Simulation summary

Crystal, Space group, System, Theory, Remark, Result
Sr2AuO4, "I4/mmm, #139", -, DFT-r2SCAN, doubtful, density of states within about 0.2 eV of the Fermi energy 0.073 states/eV per atom
MgRhZn, "I4mm, #107", -, SCAN+rVV10, -, density of states within about 0.2 eV of the Fermi energy 0.238 states/eV per atom; mean Fermi velocity ⟨v_F⟩ 8.038 10⁵ m/s
ordered In0.5Ga0.5Sb, "P2/m, #10", on the lattice of InAuSb2, PBEsol+D3, -, density of states within about 0.2 eV of the Fermi energy 0.547 states/eV per atom
NbCu3, "I4/mmm, #139", on the lattice of NbAl3, DFT-PBEsol, -, density of states within about 0.2 eV of the Fermi energy 1.099 states/eV per atom; mean Fermi velocity ⟨v_F⟩ 2.545 10⁵ m/s